With r2SCAN+rVV10, we obtain for Nb2PdTe6 (space group P-31m) a depth of the highest occupied state below the vacuum level in an isolated layer of 4.58 eV, a ΔE_vac across an isolated layer of 0.00 eV, a theoretical band gap increase from bulk to freestanding monolayer of 0.00 eV, a net magnetic moment per unit area of a freestanding monolayer of 5.6 μB per nm² and an energy cost of exfoliation per unit area (ΔE_exf) of 22.1 meV Å⁻².
With r2SCAN, we obtain for Mo3Mn3B8 (space group Pmm2) (remark: the magnetic order is undecided) a largest local moment of 2.48 μ_B, a volume magnetization μ_0M of 0.00 T, a magnitude of the spin polarisation of the Fermi-level density of states of 0.00 % and a min(E_non-FM) − E_FM of -1 meV per magnetic atom.
With r2SCAN, we obtain for Sr3MgSn3 (space group #12) a theoretical band gap of 0.0 eV.
With r2SCAN+rVV10, we obtain for CuMg2GaSe4 (space group #121) a V/N of 24 Å³ per atom.
Calculations on Nb4NiGa (211) (space group #124) with RPBE yield a H adsorption energy (RPBE) of -0.878 eV, a RPBE adsorption energy of CO of -2.40 eV and an E_ads(H) − E_ads(CO) (RPBE) of 1.52 eV.
With r2SCAN, we obtain for Sc5Co2Ir (space group #140) a modulus of rigidity (G) of 24 GPa and a Young's modulus E of 66 GPa.
With r2SCAN, we obtain for Mg3Pd7As4 (20-1) (space group #12) a work function of 4.4 eV.
Calculations on ζ-Fe2N-type W2C with r2SCAN yield an E_f of 0.0 eV per atom. When W2C (hexagonal) is measured, the formation enthalpy is -0.0912 eV/atom (298 K).
Calculations on the (001) face of Ba4CaCu2O6(CO3) (space group #38) with r2SCAN+U+rVV10 (remark: may be polar) yield an E_surf of 1.0 J/m2.
Calculations on Ba3Bi2Se6 (space group #12) with HSE06 yield a theoretical direct band gap of 1.66 eV and a theoretical E_gap with SO coupling of 1.12 eV.
Calculations on CoAg24Sn7 (space group #44) with r2SCAN yield an E_f of 0.1 eV per atom.
With the study of adsorption in HSE06+D4 (starting from r2SCAN+rVV10's structures), we obtain for MgBeTe2 (102) (space group #122) an E_ads(H) from HSE06+D4 of 1.13 eV.
Calculations on UPdSb2 (space group #129) with r2SCAN+rVV10 yield a largest local moment of 2.39 μ_B, a volume magnetization μ_0M of 0.00 T, a magnitude of the spin polarisation of the Fermi-level density of states of 0.00 % and a min(E_non-FM) − E_FM of -155 meV per magnetic atom.
With r2SCAN, we obtain for LaMn4Si2 (space group #65) a bulk modulus of 82 GPa.
Calculations on Sc3Si5 (space group #189) with r2SCAN yield a V/N of 17 Å³ per atom.
Calculations on ScIn3S6 (001) (space group #141) with r2SCAN yield an ionization potential of 6.2 eV.